First-principles data

r2SCAN gives V₂La₂N₅ (space group No. 12) a ρλ along the worst axis of 69.8 ×10⁻¹⁶ Ω m².
r2SCAN+rVV10 predicts that K3Pb2NpSe6 (space group C2/m) has a DOS(E_F) of 0.31 per eV per atom.